DFT results

When C₆H₁₄F₄HfN₂O₂ in No. 15 is calculated with r2SCAN+rVV10, the quadrupole coupling size (Hf) is 1309 MHz, the highest NQR line (Hf) is 281 MHz, the field gradient Vzz (O) is -12.1 ×10²¹ V/m², the field gradient's asymmetry (O) is 0.93, the quadrupole coupling size (O) is 7.52 MHz and the highest NQR line (O) is 2.01 MHz. When the Ba-Ca-Cu-Ga compound BaCaCu₂Ga₂ in No. 164 is calculated with r2SCAN, the quadrupole coupling size (Ca) is 0.473 MHz, the highest NQR line (Ca) is 0.101 MHz, the field gradient Vzz (Cu) is 3.77 ×10²¹ V/m², the field gradient's asymmetry (Cu) is 0.00, the quadrupole coupling size (Cu) is 20.1 MHz and the highest NQR line (Cu) is 10.0 MHz. When CGe₂La₂Sc₂ in No. 139 is calculated with r2SCAN, the quadrupole coupling size (Sc) is 56.1 MHz, the highest NQR line (Sc) is 12.0 MHz, the field gradient Vzz (Ge) is 0.02 ×10²¹ V/m², the field gradient Vzz (C) is 0.62 ×10²¹ V/m² and the field gradient's asymmetry (C) is 0.00. When the Mo-Ru compound MoRu in No. 65 is calculated with r2SCAN, the quadrupole coupling size (Ru) is 34.4 MHz and the highest NQR line (Ru) is 9.90 MHz.